Calculated properties

With PBEsol, we obtain for LaLuAsBi (R3m) (-1.5% biaxial strain in the (0001) plane) a computed band gap of 0.00 eV.
Calculations on CoCu3 (Cmmm) with PBEsol yield a lowest optical phonon at the zone centre (negative if imaginary) of 122.0 cm⁻¹.
Calculations on tetragonal Zr3Ni2Cu (P4/mmm) with EAM (force field) (remark: without LO-TO splitting) yield a top optical phonon of 228 cm⁻¹.
Calculations on rock-salt indium nitride (Fm-3m) (ε_biax = -1.6% in the (001) plane) with WC yield a density of states within about 0.2 eV of the Fermi level of 0.023 states/eV per atom, an energy relative to the unstrained cell of 6.696 meV/atom and a mean in-plane stress, positive in tension of -5.518 GPa.
Calculations on Ta5Nb (P-3m1) (+1.5% uniaxial strain along [0001]) with SevenNet-l3i5 (machine-learned potential) yield a volume of 18.3 Å³ per atom.
With PBEsol, we obtain for trigonal Li2NaTa3O9 (P-3m1) (remark: without LO-TO splitting) a top optical phonon of 997 cm⁻¹.
Calculations on monoclinic HfTi2Zn2Al2 (C2/m) with PBEsol yield a density of states within about 0.4 eV of the Fermi level of 0.746 states/eV per atom, a highest zone-centre vibration of the computed cell of 316.5 cm⁻¹ and an energy relative to the Cmmm order of 2.339 meV/atom.
Calculations on trigonal Co3AgCu2 (P3m1) with r2SCAN yield an energy of formation of 0.21 eV per atom.